Hf incorporated on the Ba sublattice in Ba3N (P63/mcm) (substituted fraction x = 1/18) was studied in vdW-DF-C09 (remark: doubtful: it includes the strain energy of another functional's geometry), where its substitutional energy equals -0.20 eV.

Within PBE, Fe substituting for Ga (4-fold site) in GaAlNAs (P3m1) (1 in 8) (remark: doubtful: it includes the strain energy of another functional's geometry) is found to have a substitutional energy of 0.57 eV.

Within PET-OMat-S (machine-learned potential), Ni substituting for Mn in CaMnAsBi (I-4m2) (under +3% of biaxial strain in the (001) plane (on the ordered crystal's own axes), 1 in 10) is found to have a substitutional energy of -0.54 eV.

Vanadium incorporated on the W sublattice in ordered W0.5Mo0.5Si2 (P4/mmm) (substituted fraction x = 1/4) was studied in PBE, where its substitutional energy equals -0.32 eV.

C substituting for N (next to 4 Hf and 2 Ti) in HfTiN2 (P4/mmm) (1 in 16) was studied in PBE, where its substitutional energy equals 1.31 eV.

N incorporated on the C sublattice in hexagonal WC (substituted fraction x = 1/18) was studied in PET-OMat-S (machine-learned potential), where its substitutional energy equals -0.88 eV.

S incorporated on the N sublattice (next to 1 Al and 4 Sc) in Al2ScN3 (P-3m1) (substituted fraction x = 1/18) was studied in SevenNet-l3i5 (machine-learned potential), where its substitutional energy equals 2.50 eV.

Hf incorporated on the La sublattice in rhombohedral perovskite AlLaO3 (substituted fraction x = 1/8) was studied in optB86b-vdW (remark: doubtful: it includes the strain energy of another functional's geometry), where its substitutional energy equals 4.23 eV.

C incorporated on the B sublattice in Nb3B2 (P4/mbm) (substituted fraction x = 1/12) was studied in LDA, where its substitutional energy equals 0.89 eV.

Within PBEsol, substitutional B in a sheet of C (substituted fraction x = 1/32) (remark: doubtful: the k-mesh, or the interpolation on it, may be too coarse) is found to have a substitutional energy of 1.45 eV.

S incorporated on the Se sublattice in VWSe2Te2 (P-6m2) (substituted fraction x = 1/8) was studied in SevenNet-0 (machine-learned potential) (remark: doubtful: it includes the strain energy of another functional's geometry), where its substitutional energy equals -0.29 eV.

Within PBE, As substituting for P in MoP (P3m1) (under -0.8% of biaxial strain in the (0001) plane, 1 in 18) is found to have a substitutional energy of 1.08 eV.